We ran PBE+D3 on the v_Cu× defect in a sheet of Al2CuS4 (28-atom simulation cell) and found that its density of states N(E) averaged over approximately EF ± 0.4 eV is 0.224 states/eV per atom. When TaMoSSe3 in P3m1 (under +1% of biaxial strain in the (0001) plane) is calculated with DFT-PBE (remark: doubtful), the density of states N(E) averaged over approximately EF ± 0.4 eV is 0.375 states/eV per atom. When the Mo_W× defect in trigonal Mo3WN4 in P-3m1 (32-atom simulation cell) is calculated with DFT-PBEsol, the density of states N(E) averaged over approximately EF ± 0.4 eV is 0.417 states/eV per atom. We ran DFT-PBEsol on the Zn_Cu defect in tetragonal Al4CuRu in I422 (substituted fraction x = 1/4) and found that its density of states N(E) averaged over approximately EF ± 0.4 eV is 0.484 states/eV per atom. When tetragonal Si4C3Ge in P-4m2 is calculated with DFT-PBEsol, the density of states N(E) averaged over approximately EF ± 0.4 eV is 0.174 states/eV per atom. When the v_Se× defect (site 3 of 3) in a sheet of Ge2SSe3 (36-atom simulation cell) is calculated with PBE+D3(BJ), the density of states N(E) averaged over approximately EF ± 0.4 eV is 0.222 states/eV per atom. We ran DFT-PBE on Ti substituting for Cr (site 2 of 2) in CrMn2GaN in Pmm2 (25% Ti) and found that its density of states N(E) averaged over approximately EF ± 0.4 eV is 0.846 states/eV per atom, its spin polarisation near the Fermi level is -1.47 %, its net spin magnetisation per cell is 10.37 Bohr magnetons and its largest on-site spin moment is 1.355 Bohr magnetons. When tetragonal NbScSi4 in I4/mmm is calculated with DFT-PBE, the density of states N(E) averaged over approximately EF ± 0.4 eV is 0.526 states/eV per atom. When a sheet of Fe3NiI4Br4 is calculated with DFT-PBEsol, the density of states N(E) averaged over approximately EF ± 0.4 eV is 0.841 states/eV per atom, the spin polarisation near the Fermi level is -82.05 % and the largest on-site spin moment is 3.341 Bohr magnetons. We ran DFT-PBE on the Cd_In defect (3-fold site) in rhombohedral In2NAs in R3m (-2% biaxial strain in the (0001) plane (indexed on the ordered cell), 25% Cd doping) and found that its density of states N(E) averaged over approximately EF ± 0.4 eV is 0.263 states/eV per atom. When the Sb_Se defect (site 1 of 2) in hexagonal W2NbTiS4Se4 in P-6m2 (Sb doping level: 25%) is calculated with GFN1-xTB (tight binding), the density of states N(E) averaged over approximately EF ± 0.4 eV is 0.679 states/eV per atom. When a neutral Nb-on-Ta antisite in TaNbN2 in P-6m2 (48-atom cell) is calculated with AM05, the density of states N(E) averaged over approximately EF ± 0.4 eV is 0.192 states/eV per atom. When HfZrCO in R3m is calculated with DFT-PBE, the density of states N(E) averaged over approximately EF ± 0.4 eV is 0.286 states/eV per atom. When a two-dimensional structure of PtSnNbSe5S is calculated with DFT-PBEsol (remark: doubtful), the density of states N(E) averaged over approximately EF ± 0.4 eV is 0.409 states/eV per atom. When the Zn_Ir defect in orthorhombic NiIr2RuSi8 in Cmmm (substituted fraction x = 1/4) is calculated with r2SCAN+rVV10, the density of states N(E) averaged over approximately EF ± 0.4 eV is 0.254 states/eV per atom. We ran DFT-PBEsol on triclinic Cd2NiCoSb8 in P-1 and found that its density of states N(E) averaged over approximately EF ± 0.4 eV is 0.612 states/eV per atom.